DFT results

At the r2SCAN+rVV10 level, PdBa2O3 (Immm) shows a density of 6.88 g/cm^3, a signed distance to the hull of all other phases (positive above) of -67 meV/atom and a cohesive energy Ec of 5.16 eV per atom.
According to r2SCAN+rVV10, In2TeS4 (I4/m) has a density of 4.51 g/cm^3, a signed distance to the hull of all other phases (positive above) of 48 meV/atom and a cohesive energy Ec of 3.38 eV per atom.
At the DFT-r2SCAN level, CdMg3S4 (P-43m) shows a density of 2.79 g/cm^3, a signed distance to the hull of all other phases (positive above) of 24 meV/atom and a cohesive energy Ec of 3.69 eV per atom.
According to DFT-r2SCAN, AuW2Ti (P4_2/mmc) has a density of 15.79 g/cm^3, a signed distance to the hull of all other phases (positive above) of 368 meV/atom, a cohesive energy Ec of 5.89 eV per atom and an electronic density of states at the Fermi level N(EF) of 1.00 per eV per atom.
At the DFT-r2SCAN level, calcium orthotellurate (R-3) shows a density of 4.07 g/cm^3, a signed distance to the hull of all other phases (positive above) of -75 meV/atom and a cohesive energy Ec of 5.18 eV per atom.
According to r2SCAN+rVV10, Sb3O4F7 (P2_1/m) has a density of 5.26 g/cm^3, a signed distance to the hull of all other phases (positive above) of 21 meV/atom and a cohesive energy Ec of 3.90 eV per atom.
At the DFT-r2SCAN level, ZrHf3AsN4Te (P3m1) shows a density of 9.27 g/cm^3, a signed distance to the hull of all other phases (positive above) of 23 meV/atom, a cohesive energy Ec of 6.51 eV per atom and an electronic density of states at the Fermi level N(EF) of 0.15 per eV per atom.
Experimentally, Pr2SiO4Te (α, orthorhombic) has a density of 6.449 g/cm³ (single crystal, calculated from X-ray cell). At the DFT-r2SCAN level, Pr2SiO4Te (Pbcm) shows a density of 6.34 g/cm^3 and a signed distance to the hull of all other phases (positive above) of -38 meV/atom.
According to r2SCAN+U+rVV10, Ni4CaO8 (P6_3/mmc) has a density of 4.37 g/cm^3 and a signed distance to the hull of all other phases (positive above) of 46 meV/atom.
At the DFT-r2SCAN level, Zr2NaN3 (P-3m1) shows a density of 5.30 g/cm^3, a signed distance to the hull of all other phases (positive above) of -117 meV/atom and a cohesive energy Ec of 6.07 eV per atom.
At the r2SCAN+rVV10 level, Mo3WCu8Te16 (P-4m2) shows a density of 6.49 g/cm^3, a signed distance to the hull of all other phases (positive above) of 48 meV/atom and a cohesive energy Ec of 3.66 eV per atom.
At the DFT-r2SCAN level, CaLaZnPO4F4 (C2) shows a density of 4.54 g/cm^3 and a cohesive energy Ec of 5.46 eV per atom.
According to r2SCAN+rVV10, LiPaO3 (I41/amd) has a density of 8.45 g/cm^3, a signed distance to the hull of all other phases (positive above) of -34 meV/atom and a cohesive energy Ec of 6.85 eV per atom.
According to DFT-r2SCAN, PtScAs (F-43m) has a density of 9.08 g/cm^3, a signed distance to the hull of all other phases (positive above) of 12 meV/atom, a cohesive energy Ec of 5.44 eV per atom and an electronic density of states at the Fermi level N(EF) of 0.00 per eV per atom.
At the DFT (LDA) level, RuMo2B2 (P4/mbm) shows a density of 9.79 g/cm^3, a signed distance to the hull of all other phases (positive above) of 102 meV/atom and an electronic density of states at the Fermi level N(EF) of 0.59 per eV per atom.
According to r2SCAN+rVV10, Pr9In2As8 (R-3m) has a density of 6.44 g/cm^3 and an electronic density of states at the Fermi level N(EF) of 0.188 per eV per atom.
According to DFT-r2SCAN, NaTcO3 (Pn-3) has a density of 4.49 g/cm^3, a signed distance to the hull of all other phases (positive above) of 64 meV/atom, a cohesive energy Ec of 4.88 eV per atom and an electronic density of states at the Fermi level N(EF) of 0.15 per eV per atom.
According to r2SCAN+rVV10, half-Heusler RuZrTe has a density of 8.61 g/cm^3 and a cohesive energy Ec of 5.89 eV per atom.
At the DFT-r2SCAN level, GaInN2 (P-4m2) shows a density of 6.60 g/cm^3, a signed distance to the hull of all other phases (positive above) of 62 meV/atom and a cohesive energy Ec of 4.02 eV per atom.
At the r2SCAN+rVV10 level, Tl2YSb4O12Cl (P-31c) shows a density of 6.34 g/cm^3, a signed distance to the hull of all other phases (positive above) of 8 meV/atom and a cohesive energy Ec of 4.60 eV per atom.
According to DFT-r2SCAN, ZnCd2CaS4 (Pc) has a density of 3.80 g/cm^3, a signed distance to the hull of all other phases (positive above) of 95 meV/atom and a cohesive energy Ec of 3.35 eV per atom.
According to DFT-r2SCAN, AcKSiO4 (Pnma) has a density of 5.78 g/cm^3, a signed distance to the hull of all other phases (positive above) of -62 meV/atom and a cohesive energy Ec of 6.12 eV per atom.
At the DFT-r2SCAN level, half-Heusler PdMgSb shows a density of 6.73 g/cm^3, a signed distance to the hull of all other phases (positive above) of -52 meV/atom, a cohesive energy Ec of 3.45 eV per atom and an electronic density of states at the Fermi level N(EF) of 0.40 per eV per atom.
At the DFT-r2SCAN level, Ti2ScN2 (Immm) shows a density of 4.54 g/cm^3, a signed distance to the hull of all other phases (positive above) of 49 meV/atom, a cohesive energy Ec of 6.29 eV per atom and an electronic density of states at the Fermi level N(EF) of 0.51 per eV per atom.
At the r2SCAN+rVV10 level, CdRbAs (P6_3/mmc) shows a density of 4.80 g/cm^3, a signed distance to the hull of all other phases (positive above) of 27 meV/atom and a cohesive energy Ec of 2.25 eV per atom.
According to DFT-r2SCAN, AlIrSi (Amm2) has a density of 9.46 g/cm^3, a signed distance to the hull of all other phases (positive above) of 79 meV/atom, a cohesive energy Ec of 5.78 eV per atom and an electronic density of states at the Fermi level N(EF) of 0.26 per eV per atom.
At the DFT-r2SCAN level, Sc8As3Se4 (C2/m) shows a density of 4.71 g/cm^3, a signed distance to the hull of all other phases (positive above) of 48 meV/atom, a cohesive energy Ec of 5.01 eV per atom and an electronic density of states at the Fermi level N(EF) of 0.46 per eV per atom.
At the DFT-r2SCAN level, RhYO3 (Pnma) shows a density of 6.99 g/cm^3, a signed distance to the hull of all other phases (positive above) of -45 meV/atom and a cohesive energy Ec of 6.06 eV per atom.
At the DFT-PBEsol level, Re4V5S (Cmcm) shows a density of 12.80 g/cm^3, a signed distance to the hull of all other phases (positive above) of 54 meV/atom and an electronic density of states at the Fermi level N(EF) of 0.53 per eV per atom.
According to r2SCAN+rVV10, Zn3MgO4 (Pmc2_1) has a density of 5.03 g/cm^3, a signed distance to the hull of all other phases (positive above) of 34 meV/atom and a cohesive energy Ec of 4.24 eV per atom.
At the DFT-r2SCAN level, RhOs3La2 (P6_3/mmc) shows a density of 13.68 g/cm^3, a signed distance to the hull of all other phases (positive above) of 89 meV/atom, a cohesive energy Ec of 6.48 eV per atom and an electronic density of states at the Fermi level N(EF) of 0.68 per eV per atom.
According to r2SCAN+D4, RaSiN2 (I-42d) has a density of 7.79 g/cm^3.